DFT results

According to r²SCAN+U+rVV10, MnCrSnCl6 (Cc) has a mean Bader charge (Mn) of 1.46 e, a mean Bader charge (Cr) of 1.40 e, a mean Bader charge (Sn) of 1.38 e and a mean Bader charge (Cl) of -0.71 e.

According to r2SCAN, tetragonal Pt5NiNb (No. 123) has a reflectance (450 nm) of 65 %, a reflectance (550 nm) of 58 %, a reflectance (633 nm) of 55 % and a reflectance (650 nm) of 54 %.

At the r²SCAN+rVV10 level, C8H12CdN8O4 (P21/c) shows a bulk over shear modulus of 2.40, a longitudinal sound speed of 4.26 km/s, a transverse sound speed of 2.21 km/s, a mean sound speed of 2.47 km/s, a Debye temperature of 347 K and a minimum lattice thermal conductivity of 1.1 W/(m K).

At the r²SCAN+U level, Rb2MnCl2F2 (I4/mmm) shows a computed least direct gap of 4.99 eV.

At the r2SCAN level, rhombohedral CsBiSe2O8 (No. 148) shows a mean Bader charge (Cs) of 0.92 e, a mean Bader charge (Bi) of 2.17 e, a mean Bader charge (Se) of 2.96 e and a mean Bader charge (O) of -1.13 e.

At the r2SCAN level, trigonal Zn6PdCa2 (No. 164) shows a resistivity times mean free path along worst axis of 16.1 ×10⁻¹⁶ Ω m².

According to r2SCAN, MgSiO3 (Pbca) has a mean Bader basin volume (Mg) of 4.7 Å³, a mean Bader basin volume (Si) of 2.8 Å³ and a mean Bader basin volume (O) of 14.8 Å³.

At the r2SCAN level, tetragonal Ga2Au2Y (No. 139) shows a states at the Fermi level per eV per atom of its element (Y 4d) of 0.82, a states at the Fermi level per eV per atom of its element (Au 5d) of 0.12, a states at the Fermi level per eV per atom of its element (Ga 4s) of 0.053 and a states at the Fermi level per eV per atom of its element (Ga 4p) of 0.35.

At the r2SCAN level, tetragonal ZnRhHfSc (No. 99) shows an interband ε2 (0.5 eV) of 24, an interband ε2 (0.75 eV) of 17, an interband ε2 (1 eV) of 21, an interband ε2 (1.25 eV) of 31, an interband ε2 (1.5 eV) of 22 and an interband ε2 (2 eV) of 20.

According to r²SCAN+rVV10, monoclinic Sr6SbP2I3 (No. 12) has an electrons per atom (filled shells, Sb 5s) of 1.7, a band centre from the valence band top (filled shells, Sb 5s) of -7.40 eV, an electrons per atom (filled shells, Sb 5p) of 5.0, a band centre from the valence band top (filled shells, Sb 5p) of -0.39 eV, an electrons per atom (filled shells, P 3p) of 5.0 and a band centre from the valence band top (filled shells, P 3p) of -0.72 eV.

According to r2SCAN, the 193Ir Mössbauer spectrum of Ni3Ir (Pmm2) has an isomer shift against Ir metal (Ir) of 1.00 mm/s.

At the r2SCAN level, monoclinic Au4AgHf (No. 12) shows an energy of formation of -0.32 eV per atom.

At the r²SCAN+rVV10 level, monoclinic V2CrNa3Te6 (No. 12) shows a field gradient Vzz (Cr) of 1.70 ×10²¹ V/m², a field gradient's asymmetry (Cr) of 0.86, a quadrupole coupling size (Cr) of 6.15 MHz, a highest NQR line (Cr) of 3.43 MHz, a field gradient Vzz (V) of -2.33 ×10²¹ V/m² and a field gradient's asymmetry (V) of 0.40.

According to r2SCAN, orthorhombic Pu2PdCsS4 (No. 63) has a states at the Fermi level per eV per atom of its element (Pd 4d) of 0.60, a states at the Fermi level per eV per atom of its element (Pu 6d) of 0.070, a states at the Fermi level per eV per atom of its element (Pu 5f) of 1.46 and a states at the Fermi level per eV per atom of its element (S 3p) of 0.16.

According to r²SCAN+rVV10, C26H27NO4 (P1) has an electron mass (at 12° from c) of 2.8 m_e, an electron mass (at 7° from a) of 9.0 m_e and an electron mass (at 5° from the normal to the ac plane) of 24 m_e.

At the r2SCAN level, monoclinic Zn11PtSr (No. 12) shows a permittivity at 633 nm (ε1) of -14 and a permittivity at 633 nm (ε2) of 20.